Computed values

Crystal, System, Method, Remark, "E_seg at the most stable site (reference: most stable site in bulk Ru, negative = bound) [eV]"
Ta guest atoms at the symmetric (101̄1)[12̄10] tilt boundary of hcp Ru, solute coverage of 1.52 nm⁻², DFT-r2SCAN, this method missed its lab check, -0.37